At the r²SCAN level, Zn4In2AsPN8 (Pm) (remark: doubtful: it includes the strain energy of another functional's geometry) shows an energy relative to the composition-weighted average of Zn2InPN4 and Zn2InAsN4 in their Pmn21 forms of 4.251 meV/atom.